r2SCAN+rVV10 predicts that Au(111) on YF3(010) (β-YF3 structure) (remark: this method failed a lab check: a work of adhesion's change between two substrates) has an ideal work of separation of 0.380 J m-2, a W_adh (upper limit 2 × metal surface energy) of 0.377 J m-2 and a wetting angle of 134 degrees.

r2SCAN+rVV10 predicts that the YScO3(001) [Pnma]/BaMg2Sb2(10-11) [P-3m1] interface has an ideal work of separation of 0.993 J m-2, a shortest interfacial contact distance of 1.97 Å and a dipole potential step across the interface of -0.175 eV.

r2SCAN+rVV10 gives the In(110) [I4/mmm]/AgCd2GaS4(100) [Pmn2_1] interface (remark: this method failed a lab check: work of separation) an ideal work of separation of 0.805 J m-2.

r2SCAN+rVV10 gives the Co2FeAl(111) [Fm-3m]/BeSiN2(010) [Pna2_1] interface (remark: this method failed a lab check: work of separation) an ideal work of separation of 2.68 J m-2.

r2SCAN+rVV10 gives the RbF(100) [Fm-3m]/CaHI(001) [P4/nmm] interface an ideal work of separation of 0.175 J m-2, a shortest interfacial contact distance of 3.85 Å and a dipole potential step across the interface of -0.470 eV.

r2SCAN+rVV10 gives the PtS2(0001) [P-3m1]/MgO(100) [Fm-3m] interface an ideal work of separation of 0.458 J m-2, a shortest interfacial contact distance of 2.85 Å and a dipole potential step across the interface of 0.220 eV.

r2SCAN+rVV10 predicts that the MgCl2(0001) [P-3m1]/ZnSe(110) [F-43m] interface has an ideal work of separation of 0.150 J m-2, a shortest interfacial contact distance of 3.42 Å and a dipole potential step across the interface of -0.0592 eV.

r2SCAN+rVV10 gives P63/mmc BN(0001) on R-3 Y6WO12(10-11) an ideal work of separation of 0.761 J m-2, a shortest interfacial contact distance of 1.52 Å and a dipole potential step across the interface of 0.849 eV.

r2SCAN+rVV10 gives Cmcm V2B3(010) on Pm-3m LaPd3(100) an ideal work of separation of 5.07 J m-2, a shortest interfacial contact distance of 2.41 Å and a work function difference (film minus the substrate) of -0.645 eV.

r2SCAN+rVV10 predicts that the KF(100) [Fm-3m]/ZrO2(100) [Pca2_1] interface has an ideal work of separation of 0.792 J m-2, a shortest interfacial contact distance of 2.22 Å and a dipole potential step across the interface of -2.91 eV.

r2SCAN+rVV10 predicts that the AlN(10-10) [P6_3mc]/ZnSiN2(100) [Pna2_1] interface has an ideal work of separation of 4.65 J m-2, a shortest interfacial contact distance of 1.78 Å and a dipole potential step across the interface of -0.744 eV.

r2SCAN+rVV10 gives Fm-3m SrO(100) on P41212 MgAs4(100) an ideal work of separation of 0.656 J m-2, a shortest interfacial contact distance of 1.93 Å and a dipole potential step across the interface of -1.94 eV.

r2SCAN+rVV10 gives P63mc CdS(11-20) on P21/c HfO2(111), fit 2 an ideal work of separation of 0.632 J m-2, a shortest interfacial contact distance of 2.24 Å and a dipole potential step across the interface of 0.0252 eV.

r2SCAN+rVV10 predicts that the Zn2SnO4(100) [Imma] [spinel (110)]/HfO2(100) [P4_2/nmc] interface has an ideal work of separation of 2.19 J m-2, a shortest interfacial contact distance of 1.95 Å and a dipole potential step across the interface of 1.27 eV.

r2SCAN+rVV10 predicts that the RuO2(110) [P4_2/mnm]/CaAg(010) [Cmcm] interface has an ideal work of separation of 3.20 J m-2, a shortest interfacial contact distance of 2.16 Å and a work function difference (film minus the substrate) of 2.74 eV.

r2SCAN+rVV10 gives the ZnF2(100) [P4_2/mnm]/KLuS2(10-11) [R-3m] interface an ideal work of separation of 1.19 J m-2, a shortest interfacial contact distance of 2.11 Å and a dipole potential step across the interface of 2.33 eV.

r2SCAN+rVV10 predicts that I4/mmm TiAl3(112) on Pna21 ZnSiN2(010) (remark: this method failed a lab check: work of separation) has an ideal work of separation of 2.54 J m-2.

r2SCAN+rVV10 gives the VN(100) [Fm-3m]/Tm(10-10) [P6_3/mmc] interface an ideal work of separation of 3.01 J m-2, a shortest interfacial contact distance of 2.19 Å and a work function difference (film minus the substrate) of 0.174 eV.

r2SCAN+rVV10 predicts that the Li2S(111) [Fm-3m]/CaZn2P2(0001) [P-3m1] interface has an ideal work of separation of 1.04 J m-2, a shortest interfacial contact distance of 2.45 Å and a dipole potential step across the interface of -2.42 eV.

r2SCAN+rVV10 predicts that Pnma ThS2(001) on I-42m Ag2ZnSnS4(110) has an ideal work of separation of 0.828 J m-2, a shortest interfacial contact distance of 2.36 Å and a dipole potential step across the interface of -0.921 eV.

r2SCAN+rVV10 gives the ZnO(11-20) [P6_3mc]/SnO(001) [P4/nmm] interface an ideal work of separation of 0.759 J m-2, a shortest interfacial contact distance of 2.74 Å and a dipole potential step across the interface of 1.16 eV.

r2SCAN+rVV10 gives the HgF2(111) [Fm-3m]/Al2O3(0001) [R-3c] interface an ideal work of separation of 1.62 J m-2, a shortest interfacial contact distance of 1.73 Å and a dipole potential step across the interface of 0.517 eV.

r2SCAN+rVV10 gives Fm-3m Au(110) on P63mc AlN(11-20), fit 2 (remark: this method failed a lab check: work of separation) an ideal work of separation of 1.45 J m-2.

r2SCAN+rVV10 gives the LiCl(100) [Fm-3m]/Zr3GeO8(001) [I-42m] interface an ideal work of separation of 1.04 J m-2, a shortest interfacial contact distance of 1.92 Å and a dipole potential step across the interface of -0.662 eV.

r2SCAN+rVV10 gives the MoS2(0001) [P6_3/mmc]/ZnGeO3(0001) [R-3] interface an ideal work of separation of 0.478 J m-2, a shortest interfacial contact distance of 2.69 Å and a dipole potential step across the interface of -0.489 eV.

r2SCAN+rVV10 gives Fm-3m CaSe(100) on F-43m CdS(100) an ideal work of separation of 0.852 J m-2, a shortest interfacial contact distance of 2.89 Å and a dipole potential step across the interface of -0.909 eV.

r2SCAN+rVV10 gives the KCl(110) [Fm-3m]/CuInS2(110) [I-42d] interface an ideal work of separation of 0.451 J m-2, a shortest interfacial contact distance of 2.55 Å and a dipole potential step across the interface of -1.75 eV.

r2SCAN+rVV10 gives the SrTiO3(100) [Pm-3m]/BaMoO4(001) [I4_1/a] interface an ideal work of separation of 1.19 J m-2, a shortest interfacial contact distance of 2.18 Å and a dipole potential step across the interface of 0.731 eV.

r2SCAN+rVV10 gives the Si3N4(10-10) [P6_3/m]/Sb2S3(100) [Pnma] interface an ideal work of separation of 0.941 J m-2, a shortest interfacial contact distance of 2.05 Å and a dipole potential step across the interface of 0.675 eV.

r2SCAN+rVV10 gives the CuAlS2(110) [I-42d]/Si(100) [Fd-3m] interface, fit 3 an ideal work of separation of 0.991 J m-2, a shortest interfacial contact distance of 2.21 Å and a dipole potential step across the interface of -0.0281 eV.

r2SCAN+rVV10 predicts that the NbC(100) [Fm-3m]/Pa(110) [I4/mmm] interface, fit 2 has an ideal work of separation of 2.66 J m-2, a shortest interfacial contact distance of 2.37 Å and a work function difference (film minus the substrate) of 0.113 eV.

r2SCAN+rVV10 predicts that Pnma LaInO3(110) on Pnma GdScO3(110), fit 4 has an ideal work of separation of 3.83 J m-2, a shortest interfacial contact distance of 2.08 Å and a dipole potential step across the interface of -0.409 eV.